We ran r2SCAN+rVV10 on the reaction EtSH → SEt* + H* (by S-H scission, opening one of the surface's Si-O bonds; EtSH = ethanethiol) on methyl-terminated amorphous SiO2 with residual OH (2.8 Si-CH3 and 1.4 OH per nm²), a model of SiOCH (1.45 nm² cell) (remark: this method missed its lab check on barriers; one patch of a glass that a learned potential made; the slab may have a lower form) and found that its activation barrier from the adsorbed state is 1.49 eV and its TS energy relative to separated reactants is 0.87 eV.
We ran r2SCAN+rVV10 on the etch step F2(g) → F (on a further Si and a further Si) + F (on the site's own Si), with the surface's Si-Si and Si-Si parted (the first reaction of F2 near the Si-Si dimer bond of (*O)(*Si)(*SiH)SiH; O inserted in one of its back bonds) on dimer-reconstructed Si(100)-(2×1) surface with each dimer atom capped by one H (1.18 nm² cell) (remark: this method missed its lab check on barriers; another bond may react more easily; no saddle was found) and found that its activation energy from the initial state is 0.00 eV.